Q: What does MS-PBEl give for MnSnNi6 (P4/mmm) (1/1 superlattice) (remark: doubtful: it includes the strain energy of another functional's geometry)?
A: The formation energy is -0.18 eV per atom.

Q: What does DFT-PBEsol give for CrNi4 (I4/m)?
A: The formation energy is -0.03 eV per atom.

Task: estimate the N12 result for LuGe (Cmcm).
Answer: formation energy -0.88 eV per atom

Task: estimate the RPA@r2SCAN result for Cu3In (Pm-3m).
Answer: formation energy -0.02 eV per atom

Task: estimate the r2SCAN+SOC result for CaLaGa4 (F-43m).
Answer: formation energy -0.55 eV per atom

Task: estimate the SevenNet-0 (machine-learned potential) result for Co4Pt2Cu3Ni3 (Pmc21) (2/2 superlattice).
Answer: formation energy 0.02 eV per atom

Q: What does DFT-HSE06 give for ordered Sr0.5Ca0.5AuBi (P3m1) (1/1 superlattice) (remark: doubtful: it includes the strain energy of another functional's geometry)?
A: The formation energy is -0.77 eV per atom.

Q: What does PET-MAD-S 1.6 (machine-learned potential) give for Hf2Al (Cmcm)?
A: The formation energy is -0.24 eV per atom.

Task: estimate the DFT-r2SCAN result for A15 V3Si (Pm-3n).
Answer: formation energy -0.51 eV per atom
Experimentally, it has a formation enthalpy of -36 kcal/mol (298 K).

Q: What does optB88-vdW give for YScC3N6 (P21/m) (2/2 superlattice) (remark: doubtful: it includes the strain energy of another functional's geometry)?
A: The formation energy is -0.90 eV per atom.

Task: estimate the optB88-vdW result for Sc4Os3Ru3Co2 (R-3m) (1/1 superlattice) (remark: doubtful: it includes the strain energy of another functional's geometry).
Answer: formation energy -0.42 eV per atom

Task: estimate the DFT-HSE06 result for TiNiPt2Ga2 (Amm2) (remark: doubtful: it includes the strain energy of another functional's geometry).
Answer: formation energy -0.66 eV per atom

Task: estimate the DFT (LDA) result for Cu3Ni3Sn2 (P-6m2) (1 + 1 superlattice).
Answer: formation energy -0.11 eV per atom

Task: estimate the DFT-r2SCAN result for In4PN2Sb (I-4).
Answer: formation energy -0.05 eV per atom

Q: What does MS-PBEl give for Y6AsPTe4 (P21/m) (2/2 superlattice) (remark: doubtful: it includes the strain energy of another functional's geometry)?
A: The formation energy is -1.52 eV per atom.

Q: What does DFT-HSE06 give for HfTaTe2Se2 (Cm) (remark: doubtful: it includes the strain energy of another functional's geometry)?
A: The formation energy is -0.91 eV per atom.

Task: estimate the DFT-HSE06 result for Cs2CaMgSb2 (P-4m2).
Answer: formation energy -0.80 eV per atom

Q: What does MACE-MPA-0 (machine-learned potential) give for MnCoSi (P63/mmc)?
A: The formation energy is -0.45 eV per atom.

Q: What does PBEsol+D3(BJ) give for B4SbAsP2 (Pm) (1/1 superlattice) (remark: doubtful: it includes the strain energy of another functional's geometry)?
A: The formation energy is -0.06 eV per atom.

Q: What does DFT-PBEsol give for MgSnSbAs (Cc)?
A: The formation energy is -0.18 eV per atom.

Q: What does LAK give for Pt2In3 (P-3m1) (remark: doubtful: it includes the strain energy of another functional's geometry)?
A: The formation energy is -0.61 eV per atom.

Q: What does DFT (LDA) give for U2AsPS2 (P4/nmm) (2/2 superlattice) (remark: doubtful: it includes the strain energy of another functional's geometry)?
A: The formation energy is -1.18 eV per atom.

Q: What does PET-MAD-S 1.6 (machine-learned potential) give for MgCdScN (P2/m) (3/3 superlattice)?
A: The formation energy is -0.06 eV per atom.

Task: estimate the DFT-PBEsol result for YScN2 (P4/mmm) (3/3 superlattice).
Answer: formation energy -1.93 eV per atom